First-principles data

a photovoltaic cell's simulation (drift-diffusion, with HSE06's gap and AMSET on r²SCAN's bands) predicts that tetragonal ordered Cd₀.₅Zn₀.₅Se [P-4m2, no. 115] (light: sun, lifetime: 1, gap: HSE06, bands: semilocal) has a solar-to-electric conversion efficiency of 18.0 %, an open-circuit photovoltage under sunlight of 1.13 V, a short-circuit responsivity under the solar spectrum of 194 mA/W and a fill factor under solar illumination of 82 %.